DFT results

formula; system; method; remark; integrated IR absorption intensity per cell, polarised along the surface normal [km/mol]
hydroxylated α-cristobalite SiO2(101) (single silanols, 4.9 OH/nm²); "band of the wag of NH2 bonded to Hf (mixed with the Hf-N stretch of NH2 bonded to Hf; one mode per cell) at the reacting site after the step O-HfCl3* + NH3 → O-HfCl2(NH2)* + HCl (earlier: HfCl4 binds at O-H and loses Cl as HCl), computational cell 1.6 nm² in area"; r2SCAN+rVV10; "not checked against measurements; the product may have lower forms; less sure, as it couples to atoms that were held"; 32
Si(001)-2×1 with adsorbed H on all spectator sites; band of the rock of GeH3 bonded to Ge (2 modes per cell) at the reacting site after the step GeH4(g) → GeH3* + H* (at the two atoms of one dimer (bare Ge and bare Ge)), computational cell 2.4 nm² in area; rev-vdW-DF2; "not checked against measurements; the product may have lower forms"; 1.3